Task: estimate the PBE0@PBE result for Sn2S3Se [P21/m] (-2.25% biaxial strain in the (001) plane).
Answer: theoretical minimum vertical band gap 2.169 eV

Q: What does DFT (PBEsol) give for CsNa3S2 [C2/m]?
A: The atomic volume is 28.4 A^3/atom.

Task: estimate the PBE+D3(BJ) result for Ga4Te2SeS [Cm].
Answer: formation enthalpy -0.45 eV atom⁻¹

Q: What does DFT (PBEsol) give for In3Ga2AlP6 [P3m1]?
A: The conduction-band effective mass is 0.18 m_e.

Task: estimate the r2SCAN meta-GGA result for Zr2Ti2NbN5 [C2/m].
Answer: theoretical Eg 0.00 eV

Q: What does PET-MAD-S 1.6 (machine-learned potential) give for wurtzite AlSb [P63mc] (applied [11-20]–[0001] shear of +1.5%)?
A: The strain energy per atom is 0.526 meV per atom and the shear stress σs is 0.354 GPa.

Q: What does r2SCAN meta-GGA give for YScAlN3 [Imm2] (biaxially strained by +1.2% in the (001) plane)?
A: The harmonic average of the effective mass of holes over crystal directions is 0.429 m_e, the strain energy per atom is 4.315 meV per atom and the avg. in-plane stress (+ = tension) is 5.135 GPa.

Q: What does PBE+D3(BJ) give for NbSeTe [P3m1] (+2.25% biaxial strain in the (0001) plane, other dimensions held)?
A: The strain energy per atom is 11.16 meV per atom and the avg. in-plane stress (+ = tension) is 3.527 GPa.